Simulation summary

## amorphous-phase InGaZnO₄, O atom (bonded to 1 In, 1 Ga and 1 Zn; to 1 In, 1 Ga and 2 Zn without the defect; 2.72 Å from the defect) at interstitial H (charge +1; as a hydroxyl; nearest metals Zn at 2.5 Å, In at 2.6 Å, Ga at 3.0 Å, In at 3.0 Å and In at 3.2 Å)
HSE06 on r2SCAN geometries results
remark: such values missed their lab check; a learned potential made the glass; includes a lasting rearrangement of the glass
quadrupole coupling C_Q of ¹⁷O: 6.07 MHz

## hydroxylated α-cristobalite SiO₂(101) (single silanols, 4.9 OH/nm²), reaction O-ZrCl3* + H → O-ZrCl2* + HCl (ligand's removal by a hydrogen atom; following O-H* + ZrCl4 → O-ZrCl3* + HCl; the grafted Zr is bonded to one O and one OH of the surface), 1.63 nm² cell
r2SCAN+rVV10 results
highest occupied level of the slab (after the step, with any gaseous product gone, relative to vacuum): -4.38 eV
lowest unoccupied level of the slab (after the step, with any gaseous product gone, relative to vacuum): -2.86 eV
change in the cell's outward dipole (after the step, with any gaseous product gone, from the surface before the step): 0.07 e Å